Simulation summary

| formula | space group | system | method | remark | result |
|---|---|---|---|---|---|
| NbPtPd<sub>4</sub>(1 0 0) slab | #65 | 7.8 Å film | rev-vdW-DF2 | doubtful: it includes the strain energy of another functional's geometry | surface energy per unit area 2.20 J m-2 |
| SrV<sub>2</sub>O<sub>6</sub>(0 0 1) slab | #15 | 8.4 Å film | r2SCAN meta-GGA | - | IP 6.87 eV |
| Sn2Ge3Te5 | Cm | (010) surface, 8.5 Å film | DFT (PBEsol) | - | surface energy per unit area 0.32 J m-2 |
| Co2TeO3Cl2 | P21/m | - | HISS | - | highest spin moment of any atom 2.686 Bohr magnetons |
| CrN | P63/mmc | (11-20) surface, 4.0 Å film | DFT (PBEsol) | - | electronic density of states near the Fermi level (within about 0.2 eV) 0.777 states/eV per atom |
| Cs<sub>2</sub>CaCl<sub>2</sub>I<sub>2</sub> | #139 | - | DFT-LDA | - | theoretical direct gap E<sub>g</sub>,dir 3.974 eV |
| Y<sub>2</sub>PTe | #194 | scandium substitutional on yttrium (ScY), 1 in 16 | DFT (PBEsol) | - | electronic density of states near the Fermi level (within about 0.4 eV) 0.391 states/eV per atom |
| CsHSe | #160 | - | HSE06 hybrid DFT | - | electron effective mass 0.34 m_e |
| Ti<sub>2</sub>MnIr<sub>2</sub>CoAl<sub>2</sub> | #115 | neutral cobalt-on-manganese antisite (CoMn), 32-atom cell | PBEsol+DMFT | - | largest lasting magnetic moment of any d shell in the paramagnetic regime 1.339 Bohr magnetons; largest instantaneous d-electron local moment 2.246 Bohr magnetons |
| B-type Sc2O3 | - | Na dopant on a Sc site (site 3 of 3), 1 out of 12 | vdW-DF-cx | doubtful: it includes the strain energy of another functional's geometry | energy of substitution 9.16 eV |
| In<sub>2</sub>PSb | #1 | germanium substitutional on antimony (GeSb) (site 2 of 2), 1 in 9 | r2SCAN meta-GGA | - | lattice constant a 6.191 Å; b lattice parameter 7.566 Å; cell length c 8.786 Å; mean dopant–neighbour distance over the 4 closest atoms 2.630 Å; ΔV<sub>atom</sub>/V<sub>atom</sub> -1.131 % |
| TaPt(1 1 0) slab | #51 | 9.5 Å film | MS0 | - | work function 4.49 eV |
| Ca3IrAl3Si2 | P-62m | (10-10) surface, 11.8 Å film | rev-vdW-DF2 | - | electronic density of states near the Fermi level (within about 0.2 eV) 0.607 states/eV per atom |
| Nb<sub>3</sub>Mo<sub>2</sub> | #139 | neutral niobium vacancy (VNb) (14-fold site), 25-atom cell | DFT (PBEsol) | - | electronic density of states near the Fermi level (within about 0.4 eV) 0.876 states/eV per atom |
| InAlP<sub>2</sub> | #8 | arsenic substitutional on phosphorus (AsP) (site 1 of 6), 1 in 18 | r2SCAN meta-GGA | - | lattice constant a 17.58 Å; b lattice parameter 4.025 Å; cell length c 8.053 Å; mean dopant–neighbour distance over the 4 closest atoms 2.578 Å; ΔV<sub>atom</sub>/V<sub>atom</sub> 0.545 % |
| ZrTi3Te12 | Cm | - | r2SCAN+D3(BJ) | - | formation enthalpy -0.64 eV atom⁻¹ |
| Nb<sub>5</sub>AlSn<sub>2</sub> | #15 | hafnium substitutional on niobium (HfNb) (15-fold site), 1 in 20 | r2SCAN meta-GGA | - | mean dopant–neighbour distance over the 15 closest atoms 3.154 Å; ΔV<sub>atom</sub>/V<sub>atom</sub> 0.742 % |
| V<sub>3</sub>SiC(0 0 1) slab | #62 | 22.2 Å film | HSE06 hybrid DFT | - | work function 4.24 eV |
| La<sub>4</sub>Ti<sub>2</sub>N<sub>4</sub>TeS<sub>3</sub> | #38 | - | r2SCAN meta-GGA | doubtful | electron effective mass 0.33 m_e |
| CaHgBr<sub>2</sub>(11-20) slab | #166 | 10.4 Å film | HSE06 hybrid DFT | doubtful: it includes the strain energy of another functional's geometry | surface energy per unit area 0.24 J m-2 |
| W<sub>3</sub>Mo<sub>2</sub>S<sub>5</sub>Se<sub>5</sub> | #8 | - | MGGAC | - | theoretical max. energy gap near E<sub>F</sub> 1.085 eV; theoretical gap between the highest occupied and lowest unoccupied levels 1.085 eV |
| wurtzite-stannite Cu<sub>2</sub>MnSiS<sub>4</sub> | - | antimony substitutional on sulfur (SbS) (site 2 of 3), 1 in 16 | HSE06 hybrid DFT | - | theoretical max. energy gap near E<sub>F</sub> 1.126 eV; theoretical gap between the highest occupied and lowest unoccupied levels 0.424 eV; net spin magnetic moment per cell 19 Bohr magnetons; highest spin moment of any atom 4.484 Bohr magnetons |
| Pt<sub>2</sub>In<sub>3</sub>(0001) slab | #164 | 5.5 Å film | PET-OMAD-S (machine-learned potential) | - | surface energy per unit area 0.93 J m-2 |
| Co4Ga3Al | P4/mmm | (110) surface, 4.0 Å film | r2SCAN meta-GGA | - | magnetic moment 0.74 μB/atom |
| Bi3Se4 | R-3m | I substituting for Se (6-fold site), 1 in 16 | rMS-RPBEl | - | electronic density of states near the Fermi level (within about 0.4 eV) 0.415 states/eV per atom |
| CaAuAgIn(1 1 0) slab | #216 | 7.3 Å film | DFT-LDA | - | work function 3.84 eV |
| HfZrW<sub>2</sub>C<sub>4</sub>(0 1 0) slab | #12 | 7.9 Å film | PET-MAD-S 1.6 (machine-learned potential) | - | surface energy per unit area 3.10 J m-2 |
| FePt<sub>2</sub>Pd<sub>2</sub>Ni<sub>3</sub> | #10 | - | r2SCAN meta-GGA | - | polycrystalline longitudinal sound velocity 4.960 km/s; aggregate shear-wave velocity V<sub>S</sub> 2.609 km/s; Debye temperature from elastic constants 365.9 K |
| La2Pt3GaSi4 | C222 | Lu substituting for La, 1 in 6 | HSE06 hybrid DFT | - | energy of substitution 0.82 eV |
| La<sub>2</sub>CuZnSi<sub>2</sub>(11-20) slab | #187 | 6.2 Å film | DFT (PBEsol) | - | work function 3.68 eV |
| Ti2Ru3Ni2Al3 | P4mm | Pt substituting for Ni (next to 4 Al, 4 Ni, 2 Ru and 4 Ti), 1 in 8 | SevenNet-0 (machine-learned potential) | - | energy of substitution -0.84 eV |
| Sc<sub>8</sub>SiAs<sub>3</sub>Te<sub>4</sub> | #166 | sulfur substitutional on tellurium (STe) (site 1 of 2), 1 in 8 | HSE06 hybrid DFT | - | electronic density of states near the Fermi level (within about 0.4 eV) 0.312 states/eV per atom |